DFT results

| formula | symmetry | system | method | remark | result |
|---|---|---|---|---|---|
| NaCl-type DyS(110) surface | - | 7.8 Å thick film | DFT (PBEsol) | not the ground state; doubtful: the run may have ended in a false, metastable or unconverged electronic or spin state | N(E) within ~0.2 eV of E<sub>F</sub> 3.166 states/eV per atom; spin polarization near E<sub>F</sub> -89.42 % |
| TiWNi<sub>2</sub>Si<sub>2</sub> | P2<sub>1</sub>/m | - | r2SCAN meta-GGA | - | length of lattice vector a 6.083 angstrom; length of lattice vector b 3.621 angstrom; length of lattice vector c 6.927 angstrom; D<sub>calc</sub> 8.823 g/cm³; average nearest-neighbour interatomic distance 2.366 angstrom; ∠(a, c) of the conventional cell 91.18 ° |
| Al<sub>4</sub>C<sub>2</sub>SSe | I-4 | Cl<sub>Se</sub>, 1 in every 8 substituted | DFT-LDA | doubtful: it includes the strain energy of another functional's geometry | ΔE<sub>sub</sub> 0.32 eV |
| Zr<sub>2</sub>MoRh | P4/mmm | Pb<sub>Mo</sub>, 1 in every 8 substituted | HISS | - | N(E) within ~0.4 eV of E<sub>F</sub> 0.568 states/eV per atom |
| Ca<sub>2</sub>Pt<sub>4</sub>Al<sub>3</sub>Si | P-4m2 | Ga<sub>Al</sub> (5-fold site), 1 in every 12 substituted | r2SCAN meta-GGA | - | ΔE<sub>sub</sub> 0.30 eV |
| Sn<sub>2</sub>Ge<sub>13</sub>Si | P3m1 | neutral Si<sub>Ge</sub> (site 12 of 13), 48 atoms per supercell | r2SCAN meta-GGA | - | mean outward NN displacement Δr around the defect -0.042 angstrom; greatest distance moved by any host atom 0.045 angstrom |
| Mg<sub>4</sub>AgIn<sub>5</sub> | P4/mmm | - | PET-MAD-S 1.6 (machine-learned potential) | - | volume 21.9 Å3/atom |
| Zn<sub>7</sub>S<sub>3</sub>Se<sub>4</sub> | R3m | Cl<sub>Se</sub> (site 2 of 4), 1 in every 12 substituted | r2SCAN meta-GGA | - | ΔE<sub>sub</sub> 1.58 eV |
| ScIrGa<sub>2</sub> | Cmcm | - | r2SCAN meta-GGA | - | E<sub>form</sub> -0.80 eV/atom |
| CsCl-type NiAl | - | Ni-site vanadium, 1 in every 16 substituted | DFT-LDA | - | ΔE<sub>sub</sub> 1.96 eV |
| IrCuO<sub>4</sub>(110) surface | I4<sub>1</sub>md | 6.6 Å thick film | HISS | - | IP 7.70 eV |
| La<sub>6</sub>Ge<sub>2</sub>Te<sub>3</sub>S | P-1 | neutral La<sub>i</sub>, 36 atoms per supercell | r2SCAN+SOC | - | N(E) within ~0.4 eV of E<sub>F</sub> 0.439 states/eV per atom |
| 4H-ZnS | P6_3mc | substitutional B impurity at the Zn site (site 2 of 2), 1 in 16 | HSE06 hybrid DFT | - | calculated ε(lowest unoccupied) − ε(highest occupied) 0.000 eV |
| In2GaSe2S | P3m1 | Br substituting for Se (site 2 of 4), 1 in 16 | r2SCAN+D3(BJ) | doubtful: the moment doesn't fit the electron count, so bands are partly filled on this k-mesh | net spin magnetic moment per cell 0.778 Bohr magnetons; max. atomic spin moment m<sub>s</sub> 0.069 Bohr magnetons |
| InSbO<sub>3</sub> | R3m | - | DFT-LDA | doubtful: it includes the strain energy of another functional's geometry | E<sub>form</sub> -1.70 eV/atom |
| In2BiTe | Cmcm | - | r2SCAN meta-GGA | - | N(E) within ~0.2 eV of E<sub>F</sub> 0.289 states/eV per atom |